Calculations on Ru12Al2Ge (I4/m) with PBEsol+DMFT yield a largest lasting moment of a d shell in the paramagnet of 0.186 μB, a largest instantaneous moment of a d shell of 1.574 μB and a mass enhancement of the quasiparticles of 1.252.

With PBEsol, we obtain for the Sr-Li-Mg-In compound Sr6LiMgIn4 (C2/m, #12) (-0.5% uniaxial strain along [100]) a density of states within about 0.4 eV of the Fermi level of 0.713 states/eV per atom.